Relaxed structures from a DFT study of P on C's site at the Si core of the basal 90° Shockley partial in SiC (P63mc)

They can include metastable forms and reference structures, such as a clean host or a free molecule. Learned potentials proposed many of the starting structures, and made any amorphous part.

The defect in the dipole's cell (C447PSi448, charge +1), relaxed in r2SCAN:
896
Lattice="19.5304 -20.1947 -1.4829 17.7455 20.1947 1.5496 0 0 12.3107" pbc="T T T"
C 7.011 -2.977 -0.084
Si 5.333 -2.251 -0.104
C 19.107 -17.97 -0.037
Si 20.906 -17.346 -0.037
C 20.989 -15.451 -0.012
C 15.702 -15.423 -0.016
Si 17.479 -14.8 -0.01
Si 22.781 -14.827 -0.005
C 17.506 -12.907 0.012
C 22.817 -12.921 0.022
Si 15.747 -12.271 0.014
Si 21.046 -12.286 0.02
Si 26.39 -12.315 0.046
C 10.429 -10.42 0.024
C 15.738 -10.394 0.033
C 21.053 -10.391 0.04
Si 13.969 -9.768 0.033
Si 19.275 -9.759 0.041
Si 24.62 -9.749 0.049
C 8.648 -7.947 0.005
Si 10.42 -7.348 0.038
C 31.815 -5.322 0.027
Si 6.934 -4.848 -0.033
Si 28.18 -4.585 0.035
C 33.738 -2.814 -0.009
C 28.171 -2.609 -0.002
Si 31.97 -2.158 -0.025
C 26.399 -10.397 0.052
C 13.943 -7.894 0.052
C 19.251 -7.863 0.061
C 24.616 -7.832 0.065
C 29.973 -7.827 0.051
Si 15.699 -7.254 0.061
Si 21.023 -7.231 0.067
Si 26.399 -7.182 0.066
C 10.412 -5.503 0.062
C 15.645 -5.372 0.086
C 20.968 -5.339 0.089
C 26.383 -5.26 0.081
Si 12.139 -4.814 0.085
Si 17.392 -4.726 0.092
Si 22.737 -4.696 0.096
C 12.084 -2.931 0.133
C 17.277 -2.834 0.116
C 22.62 -2.801 0.126
Si 15.48 -2.217 0.126
Si 20.79 -2.189 0.121
Si 26.224 -2.091 0.129
C 20.573 -0.304 0.14
Si 18.765 0.322 0.13
Si 10.32 -2.403 0.156
C 15.253 -0.333 0.153
Si 13.425 0.28 0.199
Si 24.039 0.363 0.194
C 25.836 -0.235 0.294
C 9.896 -0.571 0.452
C 8.309 -0.556 1.101
C 29.621 -0.211 1.301
C 4.438 -2.874 1.447
Si 7.89 -2.388 1.442
Si 2.714 -2.213 1.449
C 2.932 -0.318 1.41
Si 4.761 0.294 1.364
Si 31.414 0.374 1.423
C 4.94 2.184 1.429
Si 6.779 2.769 1.438
Si 18.253 -17.334 1.505
C 23.66 -15.471 1.53
C 18.337 -15.441 1.527
Si 14.881 -14.776 1.549
Si 20.12 -14.812 1.531
Si 7.765 -7.344 1.538
C 7.779 -5.491 1.521
C 31.002 -2.767 1.529
Si 34.672 -2.188 1.523
Si 29.211 -2.071 1.499
C 34.881 -0.293 1.486
Si 36.687 0.332 1.498
C 31.591 2.27 1.497
Si 28.164 2.734 1.512
Si 33.371 2.88 1.51
C 6.821 4.677 1.494
P 28.182 4.848 1.541
Si 30.198 5.526 1.536
Si 10.429 10.436 1.544
C 15.8 12.309 1.529
C 21.098 12.286 1.533
Si 17.583 12.932 1.527
Si 22.867 12.894 1.535
Si 12.243 12.97 1.528
C 17.645 14.824 1.505
C 22.907 14.768 1.511
Si 14.101 15.481 1.502
Si 19.435 15.453 1.5
C 19.556 17.35 1.468
Si 17.813 17.995 1.468
C 14.867 -12.892 1.553
C 20.156 -12.913 1.555
C 25.49 -12.945 1.577
Si 18.39 -12.281 1.556
Si 23.715 -12.295 1.567
Si 13.111 -12.245 1.564
C 13.094 -10.39 1.572
C 18.391 -10.393 1.575
C 23.726 -10.39 1.584
Si 11.315 -9.798 1.567
Si 16.618 -9.761 1.577
Si 21.944 -9.755 1.583
Si 27.292 -9.75 1.594
C 11.302 -7.94 1.576
C 16.589 -7.873 1.597
C 21.928 -7.851 1.602
C 27.296 -7.821 1.602
Si 13.055 -7.291 1.593
Si 18.353 -7.241 1.603
Si 23.707 -7.212 1.607
Si 29.08 -7.176 1.589
C 13.019 -5.42 1.62
C 18.295 -5.354 1.626
C 23.664 -5.312 1.628
C 29.093 -5.24 1.576
Si 9.542 -4.912 1.602
Si 14.752 -4.749 1.63
Si 20.053 -4.714 1.632
Si 25.445 -4.653 1.631
Si 30.927 -4.668 1.563
C 10.509 2.086 1.648
C 21.244 2.229 1.647
C 26.388 2.343 1.64
Si 12.302 2.77 1.647
Si 17.695 2.837 1.641
Si 22.978 2.876 1.646
C 12.235 4.673 1.604
C 17.609 4.726 1.612
C 22.913 4.762 1.611
Si 8.627 5.287 1.561
Si 14.017 5.332 1.604
Si 19.37 5.366 1.608
Si 24.644 5.445 1.596
C 8.636 7.219 1.555
C 13.99 7.239 1.579
C 19.335 7.258 1.584
C 24.641 7.311 1.578
C 29.987 7.359 1.558
Si 12.203 7.863 1.57
Si 17.553 7.88 1.579
Si 22.858 7.901 1.58
Si 28.18 7.92 1.562
C 12.206 9.777 1.55
C 17.548 9.771 1.557
C 22.852 9.771 1.562
Si 15.774 10.407 1.551
Si 21.083 10.401 1.556
Si 26.394 10.389 1.566
C 9.557 -3.083 1.667
C 14.651 -2.858 1.662
C 19.933 -2.821 1.656
C 25.351 -2.752 1.669
Si 12.867 -2.257 1.682
Si 18.124 -2.201 1.656
Si 23.484 -2.162 1.67
C 17.918 -0.316 1.671
C 23.216 -0.281 1.721
Si 16.103 0.31 1.683
Si 21.413 0.337 1.683
C 15.935 2.202 1.651
C 12.576 -0.376 1.764
Si 10.704 0.188 1.892
Si 26.597 0.498 1.886
Si 7.492 0.209 2.747
Si 28.84 0.487 2.83
C 5.62 -0.359 2.874
C 19.107 -17.971 3.041
Si 20.907 -17.346 3.041
Si 6.934 -4.848 3.045
C 7.011 -2.977 2.993
Si 5.333 -2.251 2.974
C 32.238 -0.268 2.976
Si 2.076 0.321 2.957
Si 34.04 0.345 3.02
C 7.686 2.106 2.967
C 2.243 2.213 2.98
C 34.21 2.238 3.047
Si 4.059 2.827 2.975
Si 30.781 2.928 3.046
Si 5.933 5.333 3.034
C 14.977 14.839 3.044
C 20.289 14.809 3.044
Si 22.069 15.426 3.041
Si 16.78 15.464 3.039
C 16.897 17.362 3.013
C 20.989 -15.451 3.066
C 15.714 -15.429 3.076
Si 17.483 -14.801 3.074
Si 22.782 -14.827 3.073
C 17.506 -12.907 3.092
C 22.818 -12.921 3.1
Si 15.748 -12.27 3.096
Si 21.046 -12.286 3.098
Si 26.39 -12.315 3.123
C 10.43 -10.399 3.107
C 15.739 -10.393 3.112
C 21.054 -10.391 3.118
C 26.399 -10.397 3.13
Si 13.969 -9.767 3.115
Si 19.276 -9.758 3.119
Si 24.62 -9.749 3.127
C 8.647 -7.944 3.084
C 13.943 -7.893 3.131
C 19.251 -7.863 3.139
C 24.616 -7.832 3.143
C 29.973 -7.827 3.129
Si 10.42 -7.349 3.116
Si 15.699 -7.253 3.139
Si 21.023 -7.231 3.144
Si 26.399 -7.182 3.144
C 10.412 -5.503 3.139
C 31.815 -5.322 3.104
Si 28.18 -4.586 3.114
C 33.738 -2.814 3.069
C 28.17 -2.609 3.081
Si 31.97 -2.159 3.054
C 29.024 2.341 3.069
Si 9.544 2.693 3.139
C 9.528 4.627 3.118
C 14.932 4.71 3.149
C 30.862 4.811 3.1
Si 11.319 5.297 3.133
Si 16.704 5.354 3.145
Si 22.016 5.384 3.147
C 11.31 7.22 3.11
C 16.668 7.252 3.121
C 21.991 7.269 3.123
C 27.278 7.367 3.126
Si 9.531 7.864 3.095
Si 14.882 7.872 3.115
Si 20.212 7.886 3.119
Si 25.496 7.941 3.119
C 9.537 9.787 3.083
C 14.881 9.772 3.093
C 20.204 9.769 3.099
C 25.503 9.79 3.107
Si 13.104 10.414 3.087
Si 18.434 10.405 3.092
Si 23.728 10.398 3.099
C 13.127 12.326 3.069
C 18.456 12.3 3.069
C 23.736 12.266 3.079
Si 14.92 12.942 3.065
Si 20.232 12.921 3.068
C 15.645 -5.372 3.164
C 20.968 -5.339 3.166
C 26.383 -5.26 3.159
Si 12.139 -4.814 3.163
Si 17.392 -4.725 3.169
Si 22.737 -4.696 3.174
C 12.084 -2.931 3.211
C 17.277 -2.834 3.194
C 22.62 -2.801 3.204
Si 10.32 -2.403 3.234
Si 15.48 -2.217 3.203
Si 20.79 -2.189 3.198
Si 26.223 -2.093 3.215
C 15.253 -0.333 3.231
C 20.573 -0.304 3.217
Si 18.765 0.322 3.208
C 13.243 2.171 3.199
C 18.6 2.215 3.184
C 23.857 2.258 3.195
Si 15.016 2.819 3.184
Si 20.349 2.85 3.181
Si 25.556 2.959 3.188
C 20.267 4.737 3.151
C 25.492 4.829 3.163
Si 13.425 0.28 3.276
Si 24.037 0.363 3.277
Si 27.177 5.543 3.298
C 25.832 -0.236 3.389
C 9.896 -0.571 3.53
C 8.309 -0.556 4.178
C 29.632 -0.224 4.395
Si 4.761 0.294 4.441
C 4.438 -2.874 4.525
Si 7.89 -2.388 4.519
Si 2.714 -2.213 4.527
C 2.932 -0.318 4.487
Si 31.419 0.375 4.505
C 4.94 2.184 4.506
Si 6.779 2.769 4.515
C 19.556 17.35 4.546
Si 17.813 17.995 4.546
C 18.008 19.891 4.519
Si 18.254 -17.335 4.584
C 23.661 -15.471 4.608
C 18.341 -15.442 4.607
Si 14.844 -14.776 4.608
Si 20.121 -14.812 4.61
C 14.86 -12.893 4.627
C 20.156 -12.913 4.633
Si 13.098 -12.265 4.631
Si 18.391 -12.28 4.634
Si 23.716 -12.295 4.645
C 13.09 -10.401 4.646
Si 11.317 -9.793 4.647
Si 7.765 -7.343 4.616
C 7.779 -5.49 4.599
Si 30.928 -4.67 4.641
C 31.004 -2.77 4.607
Si 34.672 -2.189 4.601
Si 29.213 -2.075 4.585
C 34.882 -0.294 4.564
Si 36.688 0.331 4.576
C 31.593 2.269 4.578
Si 33.372 2.876 4.592
Si 28.161 3.006 4.611
C 6.822 4.677 4.571
Si 8.628 5.287 4.638
Si 29.957 5.463 4.625
C 8.637 7.219 4.633
C 29.954 7.33 4.635
Si 12.202 7.863 4.647
C 12.206 9.777 4.628
C 17.548 9.771 4.635
C 22.852 9.771 4.641
Si 10.429 10.436 4.621
Si 15.774 10.407 4.628
Si 21.083 10.401 4.634
Si 26.394 10.392 4.646
C 15.8 12.309 4.607
C 21.098 12.286 4.611
Si 17.583 12.932 4.604
Si 22.868 12.893 4.613
Si 12.243 12.97 4.605
C 17.645 14.824 4.582
C 22.908 14.767 4.589
Si 14.101 15.481 4.58
Si 19.435 15.453 4.578
C 25.49 -12.945 4.655
C 18.391 -10.393 4.653
C 23.726 -10.39 4.661
Si 16.619 -9.761 4.655
Si 21.944 -9.755 4.661
Si 27.292 -9.75 4.672
C 11.304 -7.936 4.656
C 16.589 -7.873 4.674
C 21.928 -7.851 4.68
C 27.296 -7.821 4.679
Si 13.056 -7.289 4.671
Si 18.354 -7.241 4.681
Si 23.707 -7.212 4.685
Si 29.08 -7.176 4.667
C 13.019 -5.419 4.698
C 18.295 -5.354 4.704
C 23.664 -5.313 4.706
C 29.094 -5.241 4.655
Si 9.541 -4.912 4.679
Si 14.753 -4.748 4.707
Si 20.053 -4.714 4.71
Si 25.444 -4.653 4.711
C 9.557 -3.083 4.744
C 14.651 -2.857 4.74
C 19.933 -2.821 4.734
Si 18.124 -2.201 4.734
Si 23.484 -2.162 4.749
C 17.917 -0.316 4.748
C 10.509 2.086 4.726
C 15.934 2.202 4.728
C 21.241 2.227 4.726
C 26.426 2.386 4.72
Si 12.302 2.77 4.725
Si 17.695 2.837 4.719
Si 22.973 2.874 4.728
C 12.235 4.672 4.682
C 17.609 4.726 4.689
C 22.894 4.759 4.699
C 28.182 4.864 4.668
Si 14.017 5.332 4.681
Si 19.37 5.366 4.686
Si 24.617 5.434 4.699
C 13.99 7.239 4.656
C 19.335 7.258 4.661
C 24.632 7.304 4.66
Si 17.553 7.88 4.656
Si 22.856 7.901 4.66
Si 28.184 7.95 4.659
C 25.349 -2.754 4.75
Si 12.867 -2.257 4.759
C 12.576 -0.376 4.841
C 23.214 -0.281 4.802
Si 16.103 0.31 4.761
Si 21.411 0.336 4.762
Si 10.704 0.188 4.97
Si 26.622 0.536 4.962
Si 7.492 0.209 5.825
Si 28.836 0.535 5.883
C 5.62 -0.358 5.952
Si 2.076 0.321 6.035
C 7.685 2.106 6.045
C 19.109 -17.972 6.118
Si 20.908 -17.346 6.119
C 20.992 -15.452 6.143
C 15.697 -15.426 6.139
Si 17.473 -14.801 6.145
Si 6.934 -4.848 6.122
C 7.011 -2.977 6.071
C 33.739 -2.815 6.147
Si 5.333 -2.251 6.051
Si 31.972 -2.158 6.132
C 32.243 -0.269 6.055
Si 34.043 0.344 6.099
C 2.244 2.213 6.058
C 34.212 2.235 6.126
C 29.012 2.386 6.119
Si 4.059 2.827 6.053
Si 30.773 2.939 6.121
C 30.819 4.816 6.149
Si 5.933 5.333 6.111
C 13.127 12.326 6.147
C 18.456 12.3 6.147
Si 14.92 12.942 6.143
Si 20.232 12.921 6.146
C 14.977 14.839 6.122
C 20.289 14.809 6.122
Si 22.07 15.425 6.118
Si 16.78 15.464 6.117
C 16.897 17.362 6.091
Si 22.783 -14.827 6.151
C 17.503 -12.907 6.168
C 22.818 -12.921 6.178
Si 15.743 -12.273 6.169
Si 21.047 -12.286 6.176
Si 26.39 -12.315 6.201
C 10.43 -10.409 6.179
C 15.739 -10.394 6.188
C 21.054 -10.391 6.195
C 26.399 -10.397 6.207
Si 13.968 -9.772 6.188
Si 19.276 -9.758 6.196
Si 24.62 -9.749 6.205
C 8.648 -7.947 6.161
C 13.943 -7.896 6.207
C 19.251 -7.862 6.216
C 24.616 -7.832 6.221
C 29.973 -7.828 6.207
Si 10.42 -7.347 6.193
Si 15.699 -7.254 6.216
Si 21.023 -7.231 6.222
Si 26.399 -7.183 6.222
C 10.412 -5.502 6.217
C 15.644 -5.372 6.241
C 20.967 -5.339 6.244
C 26.384 -5.261 6.237
C 31.815 -5.322 6.183
Si 12.139 -4.813 6.24
Si 17.392 -4.726 6.247
Si 28.179 -4.585 6.193
C 28.169 -2.611 6.158
Si 9.544 2.693 6.216
C 9.528 4.627 6.196
C 14.931 4.71 6.226
C 20.262 4.737 6.232
C 25.537 4.833 6.219
Si 11.319 5.296 6.211
Si 16.703 5.354 6.222
Si 22.009 5.384 6.23
Si 27.295 5.468 6.202
C 11.31 7.22 6.188
C 16.668 7.252 6.198
C 21.988 7.269 6.201
C 27.293 7.33 6.182
Si 9.531 7.864 6.172
Si 14.881 7.872 6.192
Si 20.211 7.886 6.197
Si 25.513 7.92 6.194
C 9.537 9.787 6.161
C 14.881 9.772 6.171
C 20.204 9.769 6.176
C 25.509 9.777 6.184
Si 13.104 10.415 6.164
Si 18.434 10.405 6.17
Si 23.733 10.391 6.177
C 23.738 12.262 6.157
Si 22.736 -4.696 6.252
C 12.083 -2.93 6.288
C 17.276 -2.834 6.271
C 22.618 -2.801 6.282
Si 10.32 -2.403 6.312
Si 15.48 -2.217 6.281
Si 20.79 -2.189 6.276
Si 26.225 -2.083 6.289
C 15.253 -0.333 6.308
C 20.572 -0.305 6.296
Si 18.764 0.322 6.286
C 13.243 2.171 6.277
C 18.599 2.214 6.262
C 23.862 2.259 6.27
Si 15.015 2.818 6.262
Si 20.347 2.85 6.26
Si 25.562 2.968 6.258
Si 13.425 0.28 6.354
Si 24.043 0.366 6.353
C 25.842 -0.223 6.458
C 9.896 -0.571 6.608
C 8.309 -0.556 7.256
C 29.623 -0.202 7.454
Si 4.761 0.294 7.519
C 4.438 -2.874 7.602
Si 7.89 -2.388 7.597
Si 2.714 -2.213 7.605
C 2.932 -0.318 7.565
C 34.885 -0.295 7.642
Si 31.416 0.38 7.578
C 4.94 2.184 7.584
Si 6.779 2.769 7.593
C 6.822 4.677 7.649
C 19.556 17.349 7.623
Si 17.813 17.994 7.624
C 18.009 19.89 7.596
Si 18.254 -17.335 7.658
C 23.661 -15.471 7.686
C 18.341 -15.442 7.677
Si 14.845 -14.776 7.678
Si 20.121 -14.812 7.684
C 14.86 -12.893 7.704
C 20.156 -12.913 7.709
C 25.49 -12.945 7.732
Si 13.098 -12.265 7.702
Si 18.391 -12.28 7.709
Si 23.716 -12.295 7.722
C 13.09 -10.401 7.722
C 18.391 -10.393 7.73
C 23.726 -10.39 7.739
Si 11.318 -9.793 7.717
Si 16.619 -9.76 7.73
Si 21.944 -9.755 7.739
Si 27.292 -9.75 7.75
C 11.304 -7.936 7.731
Si 7.765 -7.343 7.692
Si 13.056 -7.289 7.747
Si 29.08 -7.176 7.745
C 7.779 -5.49 7.676
C 29.094 -5.241 7.732
Si 30.926 -4.667 7.718
C 31 -2.764 7.684
Si 34.674 -2.189 7.679
Si 29.21 -2.062 7.654
Si 36.689 0.331 7.653
C 31.591 2.272 7.651
Si 33.368 2.879 7.665
Si 28.168 3.011 7.679
C 28.185 4.861 7.696
Si 8.628 5.287 7.716
Si 29.955 5.452 7.693
C 8.637 7.219 7.71
C 13.99 7.239 7.734
C 19.333 7.259 7.739
C 24.636 7.303 7.733
C 29.955 7.322 7.714
Si 12.203 7.863 7.725
Si 17.552 7.881 7.734
Si 22.86 7.899 7.735
Si 28.182 7.932 7.718
C 12.206 9.777 7.706
C 17.548 9.771 7.712
C 22.854 9.769 7.718
Si 10.429 10.436 7.699
Si 15.774 10.407 7.706
Si 21.084 10.4 7.711
Si 26.396 10.388 7.721
C 15.799 12.309 7.685
C 21.099 12.285 7.689
Si 17.583 12.932 7.682
Si 22.869 12.891 7.69
Si 12.243 12.97 7.684
C 17.645 14.824 7.66
C 22.908 14.766 7.666
Si 14.101 15.481 7.658
Si 19.435 15.453 7.655
C 16.589 -7.873 7.751
C 21.928 -7.851 7.758
C 27.296 -7.821 7.757
Si 18.354 -7.241 7.758
Si 23.707 -7.212 7.763
C 13.019 -5.419 7.775
C 18.295 -5.354 7.781
C 23.665 -5.312 7.783
Si 9.541 -4.912 7.757
Si 14.753 -4.748 7.785
Si 20.053 -4.714 7.787
Si 25.445 -4.651 7.786
C 9.557 -3.083 7.822
C 14.651 -2.857 7.817
C 19.932 -2.821 7.812
C 25.35 -2.749 7.824
Si 12.867 -2.257 7.837
Si 18.123 -2.201 7.812
Si 23.484 -2.161 7.825
C 17.917 -0.316 7.826
Si 16.102 0.309 7.838
Si 21.413 0.336 7.838
C 10.509 2.086 7.803
C 15.933 2.202 7.806
C 21.243 2.229 7.803
C 26.43 2.387 7.795
Si 12.302 2.77 7.803
Si 17.694 2.837 7.796
Si 22.978 2.876 7.802
C 12.235 4.672 7.76
C 17.605 4.726 7.767
C 22.91 4.761 7.767
Si 14.017 5.331 7.759
Si 19.364 5.366 7.763
Si 24.648 5.433 7.753
C 12.576 -0.376 7.919
C 23.216 -0.28 7.877
Si 10.704 0.188 8.047
Si 26.621 0.538 8.039
Si 7.492 0.209 8.902
C 5.62 -0.359 9.03
Si 28.835 0.535 8.955
C 7.011 -2.977 9.149
Si 5.333 -2.251 9.129
C 32.243 -0.268 9.128
Si 2.076 0.321 9.113
C 7.685 2.106 9.123
C 2.244 2.213 9.136
Si 4.059 2.827 9.131
C 19.107 -17.971 9.196
Si 20.907 -17.346 9.196
C 20.989 -15.451 9.221
C 15.714 -15.428 9.203
Si 17.483 -14.801 9.216
Si 22.782 -14.827 9.228
C 17.506 -12.907 9.244
Si 15.748 -12.27 9.242
C 8.647 -7.944 9.237
Si 6.934 -4.848 9.2
C 33.739 -2.815 9.224
C 28.168 -2.61 9.231
Si 31.972 -2.157 9.208
Si 34.043 0.344 9.173
C 34.213 2.236 9.199
C 29.014 2.385 9.193
Si 30.774 2.939 9.196
C 30.819 4.816 9.225
Si 5.933 5.333 9.189
Si 27.296 5.467 9.212
C 9.537 9.787 9.238
C 14.881 9.772 9.248
Si 13.104 10.414 9.242
Si 18.434 10.405 9.247
C 13.127 12.326 9.225
C 18.456 12.3 9.225
C 23.738 12.262 9.234
Si 14.92 12.942 9.22
Si 20.232 12.921 9.223
C 14.977 14.839 9.2
C 20.289 14.809 9.199
Si 22.07 15.425 9.196
Si 16.78 15.464 9.195
C 16.898 17.361 9.168
C 22.818 -12.921 9.255
Si 21.046 -12.286 9.253
Si 26.39 -12.315 9.279
C 10.431 -10.399 9.251
C 15.739 -10.393 9.264
C 21.054 -10.391 9.273
C 26.399 -10.397 9.285
Si 13.969 -9.767 9.261
Si 19.276 -9.758 9.274
Si 24.62 -9.749 9.282
C 13.943 -7.893 9.283
C 19.251 -7.863 9.294
C 24.616 -7.832 9.298
C 29.974 -7.828 9.285
Si 10.42 -7.349 9.27
Si 15.699 -7.253 9.293
Si 21.023 -7.231 9.3
Si 26.399 -7.182 9.299
C 10.412 -5.503 9.295
C 15.645 -5.372 9.319
C 20.967 -5.339 9.322
C 26.383 -5.26 9.313
C 31.815 -5.321 9.259
Si 12.139 -4.814 9.318
Si 17.392 -4.725 9.325
Si 22.737 -4.695 9.329
Si 28.179 -4.585 9.268
C 17.276 -2.834 9.349
C 18.599 2.214 9.339
C 23.863 2.259 9.347
Si 9.544 2.693 9.294
Si 15.015 2.818 9.34
Si 20.347 2.85 9.335
Si 25.564 2.967 9.329
C 9.528 4.627 9.274
C 14.931 4.71 9.305
C 20.261 4.737 9.304
C 25.538 4.833 9.289
Si 11.319 5.296 9.289
Si 16.703 5.354 9.301
Si 22.008 5.384 9.295
C 11.31 7.22 9.266
C 16.668 7.252 9.276
C 21.987 7.269 9.276
C 27.293 7.329 9.25
Si 9.531 7.864 9.25
Si 14.881 7.872 9.27
Si 20.21 7.886 9.274
Si 25.513 7.919 9.265
C 20.204 9.769 9.253
C 25.51 9.777 9.261
Si 23.733 10.391 9.253
C 12.084 -2.931 9.366
C 22.619 -2.801 9.359
Si 10.32 -2.403 9.389
Si 15.48 -2.217 9.359
Si 20.79 -2.189 9.353
Si 26.224 -2.084 9.364
C 15.253 -0.333 9.386
C 20.572 -0.305 9.372
Si 13.425 0.28 9.432
Si 18.764 0.322 9.363
Si 24.041 0.366 9.429
C 13.243 2.171 9.355
C 25.838 -0.224 9.533
C 9.896 -0.571 9.685
C 8.309 -0.556 10.333
C 29.633 -0.22 10.515
C 2.932 -0.318 10.643
Si 4.761 0.294 10.597
Si 18.253 -17.334 10.737
Si 14.882 -14.776 10.737
C 4.438 -2.874 10.68
Si 7.89 -2.388 10.675
Si 2.714 -2.213 10.682
Si 29.214 -2.072 10.724
C 34.882 -0.293 10.719
Si 36.688 0.332 10.731
Si 31.42 0.376 10.65
C 4.94 2.184 10.662
C 31.595 2.27 10.724
Si 6.779 2.769 10.671
Si 33.373 2.877 10.738
Si 28.165 3.003 10.745
C 6.822 4.677 10.727
C 28.183 4.861 10.724
C 17.645 14.824 10.738
C 22.908 14.767 10.743
Si 14.101 15.481 10.735
Si 19.435 15.453 10.733
C 19.556 17.349 10.701
Si 17.813 17.994 10.702
C 18.009 19.89 10.675
C 23.66 -15.471 10.763
C 18.337 -15.441 10.757
Si 20.12 -14.812 10.763
C 14.867 -12.892 10.778
C 20.156 -12.913 10.787
C 25.49 -12.945 10.81
Si 18.39 -12.281 10.787
Si 23.715 -12.295 10.8
Si 13.111 -12.244 10.769
C 13.093 -10.39 10.796
C 18.391 -10.393 10.808
C 23.726 -10.39 10.817
Si 11.315 -9.797 10.797
Si 16.618 -9.761 10.808
Si 21.944 -9.755 10.816
Si 27.292 -9.749 10.827
C 11.302 -7.94 10.811
C 16.589 -7.873 10.829
C 21.928 -7.851 10.835
C 27.296 -7.821 10.835
Si 7.765 -7.344 10.771
Si 13.055 -7.291 10.825
Si 18.353 -7.241 10.836
Si 23.707 -7.212 10.84
Si 29.08 -7.176 10.822
C 7.779 -5.49 10.754
C 29.094 -5.24 10.809
Si 9.542 -4.912 10.835
Si 30.927 -4.669 10.795
C 31.004 -2.768 10.761
Si 34.672 -2.189 10.756
C 12.235 4.672 10.837
C 17.609 4.726 10.845
C 22.893 4.758 10.835
Si 8.627 5.287 10.794
Si 14.017 5.331 10.837
Si 19.369 5.366 10.84
Si 24.616 5.434 10.807
Si 29.958 5.462 10.761
C 8.637 7.219 10.788
C 13.99 7.239 10.812
C 19.335 7.258 10.817
C 24.632 7.304 10.807
C 29.954 7.329 10.793
Si 12.203 7.863 10.803
Si 17.553 7.88 10.812
Si 22.856 7.901 10.81
Si 28.184 7.95 10.777
C 12.206 9.777 10.784
C 17.548 9.771 10.79
C 22.852 9.771 10.795
Si 10.429 10.436 10.777
Si 15.774 10.407 10.784
Si 21.083 10.401 10.788
Si 26.394 10.392 10.796
C 15.8 12.309 10.763
C 21.098 12.286 10.766
Si 17.583 12.932 10.76
Si 22.868 12.893 10.767
Si 12.243 12.97 10.761
C 13.019 -5.42 10.853
C 18.295 -5.354 10.859
C 23.664 -5.313 10.861
Si 14.752 -4.749 10.863
Si 20.053 -4.714 10.865
Si 25.444 -4.653 10.863
C 9.557 -3.083 10.9
C 14.651 -2.858 10.895
C 19.933 -2.821 10.889
C 25.349 -2.752 10.899
Si 12.867 -2.257 10.915
Si 18.124 -2.201 10.89
Si 23.484 -2.162 10.902
C 17.918 -0.316 10.904
Si 16.103 0.31 10.916
Si 21.411 0.336 10.915
C 10.509 2.086 10.881
C 15.934 2.202 10.884
C 21.24 2.227 10.879
C 26.43 2.383 10.872
Si 12.302 2.77 10.881
Si 17.695 2.837 10.874
Si 22.972 2.873 10.875
C 12.576 -0.376 10.997
C 23.214 -0.281 10.953
Si 10.704 0.188 11.125
Si 26.62 0.529 11.111
Si 7.492 0.209 11.98
Si 28.842 0.494 12.01
C 5.62 -0.359 12.108
Si 27.178 5.542 12.115
C 32.238 -0.267 12.207
Si 2.076 0.321 12.19
C 7.685 2.106 12.2
C 2.243 2.213 12.213
C 29.03 2.338 12.24
Si 4.059 2.827 12.209
C 16.897 17.362 12.246
Si 34.04 0.345 12.253
C 34.21 2.238 12.279
Si 30.785 2.929 12.271
C 25.494 4.83 12.345
C 30.862 4.812 12.274
Si 5.933 5.333 12.267
C 11.31 7.22 12.344
C 27.277 7.367 12.306
Si 9.53 7.864 12.328
Si 14.882 7.872 12.348
Si 25.496 7.94 12.339
C 9.537 9.787 12.316
C 14.881 9.772 12.326
C 20.204 9.769 12.331
C 25.503 9.789 12.337
Si 13.104 10.415 12.32
Si 18.434 10.405 12.325
Si 23.728 10.398 12.331
C 13.127 12.326 12.302
C 18.456 12.3 12.302
C 23.736 12.266 12.312
Si 14.92 12.942 12.298
Si 20.232 12.921 12.301
C 14.977 14.839 12.277
C 20.289 14.809 12.277
Si 22.069 15.425 12.273
Si 16.78 15.464 12.273
C 13.243 2.171 12.432
C 18.6 2.215 12.417
C 23.856 2.258 12.421
Si 9.544 2.693 12.372
Si 15.016 2.819 12.417
Si 20.349 2.85 12.413
Si 25.554 2.96 12.398
C 9.528 4.627 12.351
C 14.932 4.71 12.382
C 20.267 4.737 12.385
Si 11.319 5.296 12.366
Si 16.704 5.354 12.378
Si 22.016 5.384 12.378
C 16.668 7.252 12.354
C 21.991 7.269 12.355
Si 20.212 7.886 12.352
C 18.008 19.891 13.752
